{"formula": "intermetallic CuCo3", "sg": "P-6m2", "case": "+3.38% shear strain between [1-100] and [0001]", "xc": "GGA-PBE", "remark": "doubtful", "shear stress [GPa]": 2.199}
{"formula": "Eu7F12Cl2", "sg": "P-6", "xc": "PBE+U", "largest spin moment on one atom [μB]": 6.740}
{"formula": "PbSiP2", "sg": "R3m", "case": "at 2 GPa", "xc": "rVV10", "lattice constant a [Å]": 3.751, "lattice constant c [Å]": 24.84, "density [g/cm³]": 4.893, "mean distance to the nearest neighbour [Å]": 2.355}
{"formula": "GaAlBN3", "sg": "Cm", "case": "at 16 GPa", "xc": "HSE06@PBE", "computed band gap [eV]": 2.7}
{"formula": "CsYO2 (cesium yttrium oxide)", "sg": "P63/mmc", "case": "at 3 GPa", "xc": "SevenNet-l3i5 (machine-learned potential)", "volume [Å³ per atom]": 18}
{"formula": "intermetallic WRe7", "sg": "Pmmm", "case": "+3% uniaxial strain along [100]", "xc": "GGA-PBEsol", "volume [Å³ per atom]": 15}
{"formula": "Li8GeO6", "sg": "P63cm", "case": "+3% uniaxial strain along [1-100]", "xc": "rigid-ion Morse (force field)", "energy relative to the unstrained cell [meV/atom]": 2.570, "uniaxial stress, positive in tension [GPa]": 2.851}
{"formula": "CrCoNi2B4", "sg": "Pm", "case": "-0.75% biaxial strain in the (001) plane", "xc": "r²SCAN", "density of states within about 0.2 eV of the Fermi level [states/eV per atom]": 0.503}
{"formula": "Mo2FeB2", "sg": "P4/mbm", "case": "-1% uniaxial strain along [100]", "xc": "SCAN", "net moment [μB per atom]": 0.5}
{"formula": "cubic HfO2", "xc": "HSE", "computed smallest direct gap [eV]": 5.503, "measured": "HfO2 (phase not stated): smallest direct gap 5.9 eV"}
{"formula": "V3InO6", "sg": "R3", "xc": "PET-OMat-S (machine-learned potential)", "elastic constant C44 [GPa]": 69.44, "Poisson's ratio (Hill average)": 0.341, "longitudinal speed of sound in a polycrystal [km/s]": 7.176, "transverse speed of sound in a polycrystal [km/s]": 3.525, "elastic Debye temperature [K]": 524.8}
{"formula": "stannite Ag2ZnSnS4", "xc": "GGA-PBEsol", "remark": "doubtful: the gap is so narrow that the bands may be crossed or inverted", "computed band gap [eV]": 0.1}
{"formula": "ordered W0.5Mo0.5S1.5Se0.5", "sg": "P3m1", "case": "-4.5% biaxial strain in the (0001) plane", "xc": "SevenNet-l3i5+D3(BJ) (machine-learned potential)", "volume [Å³ per atom]": 17}
{"formula": "MoNbSe4", "sg": "Cmmm", "xc": "GGA-PBE", "energy of formation [eV per atom]": -0.4}
{"formula": "K2CrI6O18", "sg": "P-1", "xc": "r²SCAN", "largest spin moment on one atom [μB]": 2.080}
{"formula": "ZnGeS3", "sg": "R3m", "xc": "rev-vdW-DF2", "density of states within about 0.2 eV of the Fermi level [states/eV per atom]": 0.257}
{"formula": "intermetallic NiAuSn8", "sg": "C222", "case": "-2% biaxial strain in the (001) plane", "xc": "GGA-PBE", "remark": "doubtful", "density of states within about 0.2 eV of the Fermi level [states/eV per atom]": 0.408, "energy relative to the unstrained cell [meV/atom]": 7.575}
{"formula": "intermetallic Ti2CuAl", "sg": "Pmmm", "case": "+4.5% shear strain between [001] and [100]", "xc": "SevenNet-l3i5 (machine-learned potential)", "energy relative to the unstrained cell [meV/atom]": 2.640, "shear stress [GPa]": 1.242}
{"formula": "ordered Mg0.5Zn0.5O", "sg": "P3m1", "case": "+0.5% biaxial strain in the (0001) plane", "xc": "rigid-ion Morse (force field)", "volume [Å³ per atom]": 12}
{"formula": "ordered Sn1.5Ge0.5SiN4", "sg": "Pm", "case": "at 4 GPa", "xc": "HSE06@PBE", "computed band gap [eV]": 2.6}
{"formula": "Ta3V7Ge6 (tantalum vanadium germanide)", "sg": "P-62m", "xc": "GGA-PBEsol", "volume [Å³ per atom]": 14}
{"formula": "Pb2Si3C4Ge", "sg": "R3m", "xc": "DFT-LDA", "volume [Å³ per atom]": 15}
{"formula": "intermetallic Fe7Co", "sg": "P2/m", "case": "-0.8% biaxial strain in the (100) plane", "xc": "MEAM (force field)", "volume [Å³ per atom]": 12}
{"formula": "TiSi2O6", "sg": "C2", "case": "-0.8% uniaxial strain along [010]", "xc": "GGA-PBEsol", "hole mass (harmonic mean over directions) [m_e]": 2.748}
{"formula": "Mo3Cr2B", "sg": "P4132", "xc": "GGA-PBE", "net moment [μB per atom]": 0.0}
{"formula": "ScAlN2", "sg": "R-3m", "xc": "DFT-LDA", "remark": "without LO-TO splitting", "top optical phonon [cm⁻¹]": 698}
{"formula": "W2RuIrO8", "sg": "Cmm2", "xc": "GGA-PBEsol", "remark": "doubtful", "density of states within about 0.4 eV of the Fermi level [states/eV per atom]": 0.361}
{"formula": "Al2PAs", "sg": "P-4m2", "xc": "GFN1-xTB (tight binding)", "elastic constant C44 [GPa]": 43.79, "Poisson's ratio (Hill average)": 0.292, "Vickers hardness (empirical estimate) [GPa]": 5.037, "longitudinal speed of sound in a polycrystal [km/s]": 6.059, "transverse speed of sound in a polycrystal [km/s]": 3.283, "elastic Debye temperature [K]": 392.6}
{"formula": "InBN2", "sg": "P3m1", "xc": "SevenNet-l3i5 (machine-learned potential)", "remark": "without LO-TO splitting", "top optical phonon [cm⁻¹]": 1098}
{"formula": "Fe2NF", "sg": "R-3m", "xc": "GGA-PBEsol", "lattice constant a [Å]": 2.914, "lattice constant c [Å]": 16.76, "density [g/cm³]": 5.847, "mean distance to the nearest neighbour [Å]": 1.902}
{"formula": "HfSi3C2Ge2", "sg": "P3m1", "case": "at 6 GPa", "xc": "GGA-PBE", "lattice constant a [Å]": 3.162, "lattice constant c [Å]": 13.50, "density [g/cm³]": 6.136, "mean distance to the nearest neighbour [Å]": 2.098, "shortest distance from Hf to its first shell of neighbours [Å]": 2.218, "longest distance from Hf to its first shell of neighbours [Å]": 2.218}
{"formula": "ordered PbSe0.25Te0.75", "sg": "R-3m", "case": "+1.2% biaxial strain in the (0001) plane", "xc": "GFN1-xTB (tight binding)", "energy relative to the unstrained cell [meV/atom]": 1.902, "mean in-plane stress, positive in tension [GPa]": 0.870}